DFT results

Crystal & Symmetry & System & Theory & Result \\
\hline
MoP & I4$_{1}$md, no. 109 & - & PBEsol & lowest zone-centre optic mode frequency (negative when imaginary) 151.9 cm^-1; phonon contribution to the basal-plane electrical resistivity at 300 K 28.57 μΩ-cm; 300 K lattice-scattering resistivity along c 22.68 μΩ-cm; electron-phonon coupling strength λ 0.539; electronic mean free path at T = 300 K 4.627 nm \\
Au$_{6}$LiAg & Cmmm, no. 65 & +1.5% uniaxial strain along [010], other dimensions held & MACE-MPA-0 (machine-learned potential) & lowest zone-centre optic mode frequency (negative when imaginary) 44.94 cm^-1 \\